Calculated properties

| formula | system | method | distance from the Bi atom to its nearest neighbour, N (charge +4) [Å] | displacement of the Bi atom from the lattice site (charge +4) [Å] | distance from the Bi atom to its nearest neighbour, N (charge 0) [Å] | displacement of the Bi atom from the lattice site (charge 0) [Å] |
|---|---|---|---|---|---|---|
| orthorhombic tritantalum pentanitride | bismuth on the tantalum site, Wyckoff 4c, CN = 6 (N), d_avg = 2.08 Å | r2SCAN | 2.14 | 0.82 | 2.10 | 0.08 |